Simulation summary

Within one-shot HSE06 on r²SCAN+rVV10 orbitals and geometries, a free-standing (100) slab of polar orthorhombic (Pca21) HfO2 with 2 cation layers (clean slab with relaxed in-plane lattice vectors, areas from the initial (as-cut) cell, polar axis along [001]) (remark: not checked against measurements; the film left that phase as it relaxed, and what it became depends on the search) is found to have a surface excess energy per unit area relative to the parent crystal, averaged over both sides of 0.703 J/m2 and an excess energy over the monoclinic bulk crystal (space group P21/c) of 626.1 meV per cation.
a free-standing (101) slab of polar orthorhombic (Pca21) ZrO2 with 8 cation layers (polarization along c, H2O adsorbed on both sides, 4 per side per 37 Å² surface cell) was studied in r²SCAN on r²SCAN+rVV10 geometries (remark: not checked against measurements; includes the effect of the field from its faces' net charge; it may have no barrier to the lower form; only metastable), where its surface excess energy per unit area relative to the parent crystal and gaseous H2O at 0 K, averaged over both sides equals -0.342 J/m2 and its energy above the monoclinic bulk (space group P21/c), with H2O referenced to the free molecule at 0 K equals -49.0 meV per cation.
Within r²SCAN on r²SCAN+rVV10 geometries, a free-standing (001) slab of polar orthorhombic (Pca21) Hf0.5Zr0.5O2 with 7 cation layers (bulk P ∥ c, alternating Hf/Zr planes, unpassivated, faces labeled by P as cut) (remark: not checked against measurements; the film left that phase as it relaxed, and what it became depends on the search) is found to have a surface excess energy per unit area relative to the parent crystal, averaged over both sides of 1.639 J/m2, an excess energy over the monoclinic bulk crystal (space group P21/c) of 441.8 meV per cation and an E_vac at the face with positive polarisation charge referenced to E_vac at the face with negative polarisation charge of 0.09 eV.